Calculated properties

Compound	Space group	System	Method	Remark	Result
4H-SiC	P63mc	Re on Si's site, 4H polytype, charge +2, spin 1/2, on the quasi-cubic site of Si, about C1 symmetry, nucleus: Si with 4 C at 1.86 to 1.92 Å, 3.11 Å from the atom with the most spin, mean of 3 alike	hybrid DFT (HSE06)	the isotropic part lacks core polarization	principal ²⁹Si hyperfine value (smallest in size) -43.6 MHz; principal ²⁹Si hyperfine value (middle in size) -44.0 MHz; principal ²⁹Si hyperfine value (largest in size) -56.8 MHz
a-InGaO (In:Ga = 3:1)	-	Ga atom (bonded to 4 O; 3.91 Å from the defect) at an O vacancy with one H 2.6 Å away (charge -1; as H on metal; the missing O was bonded to 3 In; the metals nearest to the vacant site are In at 1.6 Å, In at 2.2 Å, In at 2.5 Å, In at 2.8 Å and Ga at 3.0 Å)	LAK on r²SCAN geometries	such values missed their lab check; a learned potential made the glass; it may ionize in a larger cell; metals trap two of the electrons, and in HSE06 such forms are almost never as stable as charge +1	quadrupole coupling C_Q of ⁷¹Ga 10.5 MHz
O interstitial near the amorphous La₂O₃/amorphous SiO₂ interface	-	5.3 Å into the amorphous La2O3 from interface 1, bonded to 3 La + 1 O at charge +2, bonded to 4 La at charge -2	DFT (r2SCAN)	one site in one model; shallow levels aren't counted; includes a wider rearrangement of the stack; the defect moves or rebonds away from this site	stable charge with the Fermi level at the VBM of amorphous La2O3 2 e; stable charge with the Fermi level at the CBM of amorphous La2O3 -2 e
monoclinic hafnium oxide	P2₁/c, no. 14	As_{Hf} defect, charge +1, no free-carrier scattering, averaged over directions	PBEsol (partly with r²SCAN force constants) + T-matrix and Boltzmann transport	the same calculation in r2SCAN missed its lab check on dopants that give free carriers; the defect's scattering is probably a little low; the host's anharmonic force constants fit less well than usual	lattice thermal conductivity at 300 K (1e17 defects/cm³) 13.1 W/(m K); lattice thermal conductivity at 300 K (1e18 defects/cm³) 13.1 W/(m K); lattice thermal conductivity at 300 K (1e19 defects/cm³) 12.9 W/(m K); lattice thermal conductivity at 300 K (1e20 defects/cm³) 11.2 W/(m K); lattice thermal conductivity at 300 K (1e21 defects/cm³) 6.55 W/(m K)
gas-phase dissociative ionization e⁻ + GeMe2(NMe2) → GeMe2⁺ + NMe2 + 2 e⁻	-	-	CCSD(T)//ωB97X-D3(BJ)	not checked against measurements	thermochemical threshold energy at 0 K 10.04 eV
zinc-blende ZnS	F-43m, no. 216	Al_{Zn} defect, charge +1, atom: S with 1 Al at 2.27 Å and 3 Zn at 2.40 Å, 2.3 Å from the defect	PBEsol ΔSCF on r²SCAN geometries	such values missed their lab check, which had only other elements	core-level S 2p binding-energy shift (relative to the perfect crystal) 0.71 eV
amorphous In-Zn oxide (In:Zn = 2:1)	-	In atom (neighbours O at 2.05, 2.09, 2.18, 2.29 and 2.34 Å; nearest metal In at 3.20 Å; 2.47 Å from the defect) at an O vacancy (charge +2; the missing O was bonded to 4 In and 1 Zn; nearest metals In at 2.3 Å, In at 2.3 Å, Zn at 2.4 Å, In at 2.4 Å and In at 2.5 Å)	DFT (r2SCAN)	not checked against measurements; a learned potential made the glass; without the cell's charged background, about 0.2 eV higher per unit of positive charge; with the core hole its sign may differ	initial-state In 1s binding-energy shift (relative to its element's mean in the defect-free film) 0.78 eV; initial-state In 1s binding-energy shift (relative to the same atom without the defect) 0.90 eV
BiSbTe3	P2/m	interstitial Ti, an ordered alloy	r²SCAN+rVV10 with HSE06 band edges	a lower state may be missing; a further charge may be stable; this method missed its lab check	highest stable charge 3 e; lowest stable charge 0.00 e
Cl-covered Si₀.₅Ge₀.₅(100) surface (2×1, 1 Cl on each dimer atom)	-	etch step (*Si)GeCl3 → *SiCl + GeCl2(g) (GeCl2 leaving; once the site has reacted with 2 Cl2), at the Ge that starts bonded to Cl at 2.18, Cl at 2.18, Cl at 2.20, Cl at 2.77 and Si at 2.53 Å, whose 2.18 Å bond breaks, whose 2.53 Å bond breaks, 1.22 nm² cell	transition-state theory on HSE06-D3(BJ)//r²SCAN+rVV10	r2SCAN+rVV10 missed its lab check on barriers; a lower path may exist; includes the strain of a crowded layer; one random arrangement of the alloy	log10 of the rate constant of crossing the barrier in s⁻¹ (25 °C) 6.0; log10 of the rate constant of crossing the barrier in s⁻¹ (250 °C) 9.0; log10 of the rate constant of crossing the barrier in s⁻¹ (600 °C) 10.6
a-GaZnO (Ga:Zn = 1:1)	-	Ga atom (neighbours O at 1.81, 1.89 and 1.89 Å; H at 1.83 Å; nearest metal Ga at 2.54 Å; 1.55 Å from the defect) at an O vacancy holding one H (charge 0; as H on metal; the missing O was bonded to 3 Ga; nearest metals Ga at 1.6 Å, Ga at 2.0 Å, Ga at 2.1 Å, Zn at 3.2 Å and Zn at 3.3 Å)	HSE06 on r²SCAN geometries	a learned potential made the glass; it may ionize in a larger cell; this form is never the stable one in HSE06	net s spin on the atom (in its PAW sphere) 0.044 electrons; net p spin on the atom (in its PAW sphere) 0.050 electrons; net d spin on the atom (in its PAW sphere) 0.021 electrons
AlAs (aluminum arsenide)	F-43m, no. 216	recoiling Al atom, bonded to 4 As, 144-atom cell at 0 K, kicked along [-1 1 0.2], 43° from pointing at a bonded neighbour, on a line that passes 0.6 Å from the Al atom 4.0 Å ahead, one trajectory after a recoil of 10.9 eV	PBEsol on r²SCAN geometries	not checked against measurements	potential energy over the perfect crystal's (at the trajectory's highest frame) 8.13 eV
GaAs (gallium arsenide)	-	Be_{Ga}-V_{As} pair, in its lowest form at each charge	DD-r²SCAN	-	lowest principal value of the elastic dipole (positive if it expands the crystal) (charge +2, Fermi level at the valence band top) 4.5 eV; middle principal value of the elastic dipole (positive if it expands the crystal) (charge +2, Fermi level at the valence band top) 4.5 eV; highest principal value of the elastic dipole (positive if it expands the crystal) (charge +2, Fermi level at the valence band top) 5.7 eV
sulfur ingress at the (110) face of niobium	-	1.6 S atoms/nm², from its most stable site on the surface to that up to 2.15 Å deep	RPBE on rescaled rev-vdW-DF2 geometries	not checked against measurements	overall barrier (without zero-point energy) 2.76 eV
Li solute atom in the [001]-tilt Σ5 (210) symmetric grain boundary of bcc Mo	-	one solute atom per 0.89 nm²	DFT (PBEsol)	only its sign in r2SCAN was checked against measurements	Rice-Wang change in the work of separation per solute atom (negative if embrittling) (solute at its most stable site on either fracture surface) -2.00 eV
α-quartz silica	P3₂21, no. 154	N_{O}-Fᵢ pair, net spin 0 μB at charge 0 and 1 μB at charge -1	hybrid DFT (HSE06)	-	transition level above valence band (0/-1) 4.53 eV; transition level below conduction band (0/-1) 3.29 eV
amorphous indium zinc oxide (1:2 In:Zn) with one O replaced by N	-	at an O site originally bonded to Zn at 1.94 Å, In at 2.17 Å, In at 2.17 Å, Zn at 2.32 Å	DD-PBE0	a learned potential made the glass; not checked against measurements, and a related check on crystals missed; a single hole may be bound too weakly; one site in one model; includes a lasting rearrangement of the glass	transition level below conduction band (+1/0) 1.30 eV; transition level below conduction band (0/-1) 0.63 eV; transition level above valence band (+1/0) 1.47 eV; transition level above valence band (0/-1) 2.14 eV
NiSi (nickel monosilicide)	Pnma, no. 62	C-C pair (C off-centre on a vacant Ni site), MnP type structure, 96-site supercell, 2.78 Å apart, on lattice sites 2.65 Å apart, sharing no host neighbours, one C beside 3 Si and 1 Ni, one C beside 4 Si	DFT (r2SCAN)	-	change in the relaxation volume on pairing 1.3 Å³; largest displacement of a host atom 0.72 Å; Bader charge of C (the lower of its 2 distinct values) -2.62 e; Bader charge of C (the higher of its 2 distinct values) -2.33 e; shortest C-Si distance (the lower of its 2 distinct values) 1.83 Å; shortest C-Si distance (the higher of its 2 distinct values) 1.85 Å
ZnInGaO₄ (indium gallium zinc oxide)	R3m, no. 160	Gd_{Zn} defect, ordered model, charge +1	DFT (r2SCAN)	-	on-site force constant of Gd (softest direction) 18.4 eV/Å²; on-site force constant of Gd (intermediate direction) 18.4 eV/Å²; on-site force constant of Gd (stiffest direction) 22.7 eV/Å²
amorphous indium gallium zinc oxide with an atomic ratio of In:Ga:Zn = 3:1:1	-	O atom (bonded to 2 In and 2 Ga at 1.85 to 2.45 Å), defect-free, quenched sample 5	DFT (r2SCAN)	such values missed their lab check; a learned potential made the glass; the sign means little, as η is near 1	quadrupole coupling C_Q of ¹⁷O -2.92 MHz; field-gradient asymmetry η 0.96
beta-silicon nitride	-	Hᵢ-Hᵢ pair, net spin 1 μB at charge -1 and 0 μB at charge -2, in a metastable form at charge -2	DFT (r2SCAN)	one charge is never the lowest (negative U); the pair isn't bound at some charges; this method missed its lab check	transition level above valence band (-1/-2) 4.81 eV; transition level below conduction band (-1/-2) 0.18 eV
gaseous Mg(vinyl)Cl	-	name: chloro(vinyl)magnesium	G0W0@ωB97X-D3(BJ)//ωB97X-D3(BJ)	-	binding energy of occupied level 1 (counted from the highest, with levels of like energy grouped) 10.2 eV
alpha-alumina	R-3c, no. 167	Ga_{Al}-Zn_{Al} pair, charge +1, spin 1, about C1 symmetry, nucleus: O with 3 Al at 1.89 to 2.03 Å and 1 Zn at 2.23 Å, with the most spin	PBEsol on HSE06 geometries	HSE06, which gave the structure, may spread the hole too far	isotropic ¹⁷O hyperfine coupling a -8.49 MHz; axial ¹⁷O hyperfine coupling b (A∥ = a + 2b) -31.4 MHz; quadrupole coupling eQVzz/h of ¹⁷O -6.23 MHz; net spin on the atom (in its Voronoi cell) 0.399 electrons
Cd-substituted GaAlAs₂ (P-4m2, 6.25% of Al atoms replaced, dopant density 6.8×10²⁰ cm⁻³)	-	ordered alloy, periodic array of neutral dopants, at the undoped r2SCAN lattice, no spin-orbit coupling	LAK on r²SCAN geometries	not checked against measurements	Fermi level below the valence band edge 0.159 eV; Fermi level below the conduction band edge 1.872 eV
gas-phase abstraction by F from Al(CH₃CH(CH₃)O)(CH₃)₂, giving Al(CH₃CH(CH₂)O)(CH₃)₂ + HF	-	-	ωB97X-D3(BJ)	-	Hirshfeld charge on the Al in the first product 0.60 e; F-H distance (new bond in the second product) 0.93 Å; F-H Mayer bond order (new bond in the second product) 0.97; Hirshfeld charge on the F in the second product -0.22 e
La in place of Hf at the 180° domain wall on (010) in polar orthorhombic (Pca21) Hf0.5Zr0.5O2	-	with the tetragonal pattern kept and the polar layers in register, cations ordered in planes that alternate along c, at -1% biaxial strain across the polar axis, charge -1, defect at (0, 0, 0) of the non-polar parent's cell, one defect per 53 Å² of wall	r²SCAN on r²SCAN+rVV10 geometries	not checked against measurements; the wall slides freely from some places; the wall is held partway through a step, so it depends on the defects' spacing; uncorrected for its images' field, which can attract the wall	binding energy to the wall (positive if they attract) 0.269 eV
amorphous In-Ga-Zn oxide (In:Ga:Zn = 1:1:2)	-	In atom (bonded to 5 O; 2.70 Å from the defect) at interstitial H (charge +1; as a hydroxyl; nearest metals Ga at 2.5 Å, Zn at 2.6 Å, Ga at 2.7 Å, In at 2.7 Å and In at 2.8 Å)	HSE06 on r²SCAN geometries	such values missed their lab check, which had only other elements; a learned potential made the glass; includes a lasting rearrangement of the glass	quadrupole coupling C_Q of ¹¹⁵In 314 MHz
monoclinic zirconia	-	Ta_{Zr}-Y_{Zr} pair, charge +1, spin 1/2, about C1 symmetry, nucleus: Y with 7 O at 2.18 to 2.36 Å, part of the defect, 2.36 Å from the atom with the most spin	PBEsol on HSE06 geometries	-	net spin on the atom (in its Voronoi cell) -0.004 electrons
amorphous In-Ga-Zn oxide (In:Ga:Zn = 3:2:1)	-	O atom (bonded to 4 In; 2.99 Å from the defect) at an O vacancy (charge +2; the missing O was bonded to 2 In and 1 Ga; nearest metals Ga at 2.1 Å, In at 2.4 Å, In at 2.4 Å, In at 3.5 Å and Ga at 3.7 Å)	DFT (r2SCAN)	not checked against measurements; a learned potential made the glass; without the cell's charged background, about 0.2 eV higher per unit of positive charge; with the core hole its sign may differ	initial-state O 1s binding-energy shift (relative to its element's mean in the defect-free film) 0.37 eV; initial-state O 1s binding-energy shift (relative to the same atom without the defect) 0.29 eV
IrAl	Pm-3m, no. 221	vacancy-mediated migration of platinum, on Ir's site, paired with a vacancy of Ir	optB86b-vdW on r²SCAN geometries	the same calculation in r2SCAN missed its lab check; an upper bound	activation energy of diffusion at a fixed vacancy concentration 4.29 eV
Ru (ruthenium)	P6₃/mmc, no. 194	C-H pair (interstitial C and interstitial H), 96-site supercell, 5.16 Å apart, sharing no host neighbours, C beside 6 Ru, H beside 6 Ru	RPBE on rescaled r²SCAN geometries	not checked against measurements	binding energy (positive if they attract) -0.001 eV
oxidation of the Ge–Si bond in the SiGe cluster model GeH₂(SiH₃)-SiH₃ by H₂O₂ in aqueous solution	-	2 further explicit waters, etchant at 1 mol/L, multistep oxidation	DLPNO-CCSD(T)/CBS//B3LYP-D4 plus ωB97M-V/SMD solvation	this method missed its lab check; the change with temperature is unreliable; ωB97M-V's barriers for Ge and SiGe are far above those from measured etch rates	log10 of the Eyring rate per bond in s⁻¹ (80 °C, 1 mol/L of etchant) -9.7
amorphous LaAlO₃ with one added Ir atom	-	charge +1, Fermi level at mid-gap, mean over cells' lowest sites	DFT (r2SCAN)	not checked against measurements; a learned potential made the glass	solution energy (against bulk Ir) 2.85 eV; solution energy (against a free Ir atom) -4.26 eV